Calculated properties

PBEsol predicts that Au1 La1 Sn1 Zn2 (#107) has a B0 of 84 GPa.
MACE-MPA-0 (machine-learned potential) gives Al8 Co1 Nb2 (#123) a B0 of 137 GPa.
HSEsol predicts that Ba1 Ca1 Pb2 Zn2 (#164) has a B0 of 40 GPa.
PET-OMat-S (machine-learned potential) predicts that Cu1 Mo3 (#223) has a B0 of 199 GPa.
PET-OMat-S (machine-learned potential) gives ordered Ta₂.₅Nb₀.₅Si₂ (#83) a B0 of 200 GPa.
PBEsol predicts that Si1 Ti1 Zr1 (#189) has a B0 of 146 GPa.
PET-OMat-S (machine-learned potential) predicts that C2 Hf3 Si2 V1 (#156) has a B0 of 165 GPa.
PBEsol predicts that Al1 As1 In2 P2 (#156) has a B0 of 69 GPa.